First-principles data

At the rev-vdW-DF2 level, monoclinic Ge5 Si3 Y4 (C2) shows a DOS near E_F (about ±0.4 eV) of 0.371 states/eV per atom.

According to SOGGA, orthorhombic Ag10 Au1 Pt1 (Fmmm) ((100)-plane biaxial strain: +1.5%) has a DOS near E_F (about ±0.4 eV) of 0.282 states/eV per atom, a ΔE vs. the undeformed cell of 4.654 meV/atom and a direction-averaged in-plane stress σ_ip (positive for tension) of 3.087 GPa.

At the r²SCAN level, monoclinic Ba1 Ca3 Mg6 Sr2 (C2/m) shows a DOS near E_F (about ±0.4 eV) of 0.829 states/eV per atom, a G_Hill of 13.10 GPa, a Young's modulus (Voigt–Reuss–Hill average) of 32.74 GPa, a maximum zone-centre phonon frequency ω_max of the modelled cell of 188.8 cm-1, a ΔE_mix vs. P4/mmm BaCaMg2 and P4/mmm SrCaMg2 of 2.274 meV/atom and a ν_VRH of 0.249.

At the r²SCAN level, tetragonal Ag2 In1 Sc3 (P4/mmm) shows a DOS near E_F (about ±0.4 eV) of 0.807 states/eV per atom.